a-InGaZnO₄ (cooling rate 3 K/ps), Zn atom (bonded to 4 O; to 5 O without the defect; 3.45 Å from the defect) at an O vacancy (charge +2; the missing O was bonded to 1 In, 1 Ga and 1 Zn; nearest metals Zn at 2.3 Å, Zn at 2.8 Å, Ga at 3.0 Å, Ga at 3.0 Å and In at 3.2 Å); r2SCAN meta-GGA (remark: such values missed their lab check; a learned potential made the glass); ⁶⁷Zn quadrupolar coupling constant C_Q: 17.8 MHz; quadrupole asymmetry parameter η: 0.04